DFT results

compound, space group, functional, D_calc [g/cm³], energy relative to competing phases [meV atom⁻¹], cohesive energy of the solid [eV atom⁻¹]
KBa3(N3)Te3, P2/m, r2SCAN meta-GGA, 4.19, 24, 4.14